DFT results

formula; functional; grain boundary energy per unit area [J m⁻²]
Σ = 3 (112) boundary in elemental copper; r²SCAN (on a learned potential's structure, coarse mesh); 0.674